Task: estimate the r²SCAN result for a neutral vacant lanthanum site (Vac_La) (7-fold site) in La3Zn2Sn2 (No. 71) (35-atom cell, from the pure elements).
Answer: formation enthalpy 2.86 eV

Q: What does r²SCAN give for a neutral vacant vanadium site (Va_V) in AlVO4 (No. 30) (24-atom cell, from the pure elements)?
A: The formation enthalpy is 14.95 eV.

Q: What does N12 give for a neutral vacant yttrium site (Vac_Y) (next to 3 Mg, 12 Rh and 1 Y) in MgY3Rh8 (No. 8) (36-atom cell, from the pure elements) (remark: doubtful: it includes the strain energy of another functional's geometry)?
A: The formation enthalpy is 4.97 eV.

Q: What does rVV10 give for a neutral vacant selenium site (Vac_Se) (site 2 of 4) in TaSn2S2Se4 (No. 156) (36-atom cell, from the pure elements)?
A: The formation enthalpy is 1.06 eV.

Q: What does r²SCAN give for a neutral helium interstitial (He_i) in RbC (No. 62) (32-atom cell, Rb-rich)?
A: The formation enthalpy is 0.26 eV.

Task: estimate the GGA-PBEsol result for a neutral vacant calcium site (Vac_Ca) in CaLa2Se4 (No. 10) (28-atom cell, from the pure elements).
Answer: formation enthalpy 6.01 eV

Q: What does r²SCAN give for a neutral vacant tin site (Vac_Sn) (next to 2 Si and 2 Sn) in Si4GeSn3 (No. 35) (32-atom cell, from the pure elements)?
A: The formation enthalpy is 2.14 eV.

Q: What does r²SCAN give for a neutral C vacancy (site 1 of 3) in Hf8C5N3 (R-3m) (32-atom cell, from the pure elements)?
A: The formation enthalpy is 2.16 eV.

Task: estimate the GGA-PBEsol result for a neutral vacant zinc site (Vac_Zn) in Mg2ScZn (No. 216) (32-atom cell, from the pure elements) (remark: doubtful).
Answer: formation enthalpy 1.88 eV

Q: What does r²SCAN give for a neutral Al-on-Mo antisite (next to 4 Al, 2 Cu and 8 Mo) in Mo5CuAl2 (P-4m2) (32-atom cell, from the pure elements)?
A: The formation enthalpy is -0.73 eV.

Q: What does HSE give for a neutral Ge-on-Al antisite in Ca3AuAl3Ge2 (P31m) (27-atom cell, from the pure elements) (remark: doubtful: it includes the strain energy of another functional's geometry)?
A: The formation enthalpy is 0.72 eV.

Q: What does HSE06+D3(BJ) give for a neutral Ga vacancy (site 5 of 8) in Ga8Te3Se3S2 (Cm) (32-atom cell, from the pure elements) (remark: doubtful: it includes the strain energy of another functional's geometry)?
A: The formation enthalpy is 2.59 eV.

Task: estimate the AM05 result for a neutral native oxygen interstitial (O_i) in VGa2O4 (No. 74) (28-atom cell, from the pure elements) (remark: doubtful: it includes the strain energy of another functional's geometry).
Answer: formation enthalpy -1.31 eV

Q: What does r2SCAN+rVV10 give for a neutral Sb interstitial in B6P2AsSb3 (P3m1) (48-atom cell, from the pure elements)?
A: The formation enthalpy is 7.28 eV.

Q: What does GGA-PBEsol give for neutral phosphorus on the nitrogen site (P_N) (site 5 of 7) in Ga6Al2N7P (No. 156) (48-atom cell, from the pure elements)?
A: The formation enthalpy is 2.28 eV.

Q: What does HSE give for a neutral native nitrogen interstitial (N_i) in InGa6AlN8 (No. 156) (48-atom cell, from the pure elements) (remark: doubtful: it includes the strain energy of another functional's geometry)?
A: The formation enthalpy is 4.46 eV.

Q: What does GGA-PBEsol give for a neutral Ga vacancy in LaIr2Ga2 (I4/mmm) (25-atom cell, from the pure elements)?
A: The formation enthalpy is 2.89 eV.

Task: estimate the SOGGA result for a neutral Al interstitial in In4Al3P7 (R3m) (42-atom cell, from the pure elements) (remark: doubtful: it includes the strain energy of another functional's geometry).
Answer: formation enthalpy 2.57 eV

Q: What does HSE06+D3(BJ) give for a neutral B interstitial in Sb2Se (P-3m1) (36-atom cell, Sb-rich) (remark: doubtful: it includes the strain energy of another functional's geometry)?
A: The formation enthalpy is 2.08 eV.

Task: estimate the GGA-PBEsol result for a neutral Sb vacancy (site 1 of 2) in GaAl5As4Sb2 (P3m1) (48-atom cell, from the pure elements) (remark: doubtful).
Answer: formation enthalpy 2.69 eV

Task: estimate the r2SCAN+SOC result for neutral palladium on the gold site (Pd_Au) in Pt3Pd4Au (No. 12) (32-atom cell, from the pure elements) (remark: doubtful: it includes the strain energy of another functional's geometry).
Answer: formation enthalpy 0.07 eV

Q: What does HSE give for a neutral Co vacancy in NbRhCo4 (F-43m) (24-atom cell, from the pure elements) (remark: doubtful: it includes the strain energy of another functional's geometry)?
A: The formation enthalpy is 0.40 eV.

Q: What does GGA-PBEsol give for neutral cobalt on the iron site (Co_Fe) in FeCo2 (No. 123) (24-atom cell, Fe-rich)?
A: The formation enthalpy is 0.25 eV.

Q: What does HSE give for neutral palladium on the magnesium site (Pd_Mg) in MgPtPdAg (No. 47) (32-atom cell, from the pure elements) (remark: doubtful: it includes the strain energy of another functional's geometry)?
A: The formation enthalpy is 2.06 eV.

Task: estimate the DFT-LDA result for a neutral native boron interstitial (B_i) in NaBH3 (No. 2) (60-atom cell, from the pure elements) (remark: doubtful: it includes the strain energy of another functional's geometry).
Answer: formation enthalpy 3.05 eV

Q: What does AM05 give for a neutral vacant strontium site (Vac_Sr) (4-fold site) in Sr5Ag3 (No. 69) (32-atom cell, Sr-rich) (remark: doubtful: it includes the strain energy of another functional's geometry)?
A: The formation enthalpy is 1.52 eV.

Q: What does HSE06+D3(BJ) give for a neutral vacant sulfur site (Vac_S) (site 2 of 7) in Ta2W2S7Te (No. 1) (24-atom cell, from the pure elements) (remark: doubtful: it includes the strain energy of another functional's geometry)?
A: The formation enthalpy is 4.16 eV.

Q: What does HSE give for a neutral vacant germanium site (Vac_Ge) in CuCrGeS4 (No. 12) (28-atom cell, from the pure elements) (remark: doubtful: it includes the strain energy of another functional's geometry)?
A: The formation enthalpy is 4.99 eV.

Task: estimate the HSE result for a neutral vacant silver site (Vac_Ag) (5-fold site) in BaAg3In4 (No. 123) (32-atom cell, from the pure elements) (remark: doubtful: it includes the strain energy of another functional's geometry).
Answer: formation enthalpy 0.61 eV

Q: What does MACE-MPA-0 (machine-learned potential) give for a neutral Ni-on-Ge antisite in Zr3Ni4Ge2Si2 (C2/m) (33-atom cell, from the pure elements)?
A: The formation enthalpy is 1.07 eV.

Q: What does GGA-PBEsol give for a neutral vacant strontium site (Vac_Sr) in Sr2Zn4AlGe3 (No. 115) (30-atom cell, from the pure elements)?
A: The formation enthalpy is 3.03 eV.

Q: What does GGA-PBEsol give for a neutral vacant bromine site (Vac_Br) in FrMnBr3 (No. 194) (30-atom cell, from the pure elements) (remark: not the ground state)?
A: The formation enthalpy is 2.61 eV.